GGA-PBEsol run on HgMnRbCsF6 in F-43m finished: volume = 19.8 Å³/atom
r²SCAN run on B2 ScRh in Pm-3m, (110) surface, 9.0 Å film finished: mean distance to the nearest neighbour = 2.712 Å, distance between the film's outermost nuclei = 6.879 Å, shortest distance between two atoms = 2.643 Å
PBE+D3(BJ) run on beta-GaS in P6_3/mmc, Cd_Ga center, x_Cd = 6.25% (remark: doubtful: the moment doesn't fit the electron count, so bands are partly filled on this k-mesh) finished: net spin moment of the cell = 0.562 μB, largest spin moment on one atom = 0.057 μB
GGA-PBEsol run on BaSeO3 in P2_1/m, (010) surface plane, 5.6-Å-thick slab finished: mean distance to the nearest neighbour = 1.882 Å, distance between the film's outermost nuclei = 4.611 Å, shortest distance between two atoms = 1.695 Å